Simulation summary

| Compound | System | Method | Remark | Result |
|---|---|---|---|---|
| Bi-doped Σ3 (112)[1-10] symmetric tilt grain boundary of fcc Cu | areal solute density 1/0.63 nm⁻² | PBEsol | only its sign in r2SCAN was checked against measurements | free-surface minus interface segregation energy per solute atom (Rice-Wang, negative = embrittling), with the most stable site on either fracture surface -2.30 eV |
| Sn at the Σ13 (510)[001] symmetric tilt grain boundary in bcc Mo | one solute atom per 0.76 nm² | RPBE | only its sign in r2SCAN was checked against measurements | Rice-Wang change in work of separation per solute atom, solute left in its as-cleaved position (negative if embrittling) -1.52 eV |
| Ti at the [1-100](11-22) STGB in hcp Ru (tilt axis [1-100], boundary plane (11-22)) | areal solute density 1/0.95 nm⁻² | RPBE | only its sign in r2SCAN was checked against measurements | Rice-Wang change in work of separation per solute atom, solute left in its as-cleaved position (negative if embrittling) -0.11 eV |